r2SCAN+D3(BJ) predicts that C2H7N3O2 (P-1) (+2.4% equibiaxial strain in (010), other strain components zero) has a m_e* of 3.50 m₀.
r2SCAN+rVV10 gives C6H4BCl3N2Se (C2/m) (at 6 gigapascals) a m_e* of 2.28 m₀.